ωB97M-V/SMD//B3LYP-D4 gives the first transition state in the wet etching of SiGe by F⁻(aq), modeled as Si-Ge bond breaking in the Si(OH)3-Ge(SiH3)3 cluster (3 further explicit waters, etchant at 1 mol/L, associative path; at this point: Si-F forms) a WBI of the Si–Ge bond to the leaving group of 0.83, an intrinsic atomic orbital partial charge on the central silicon atom of 1.62 e, a partial charge on the leaving germanium from intrinsic atomic orbital analysis of -0.38 e and a WBI of the forming Si–F bond of 0.20.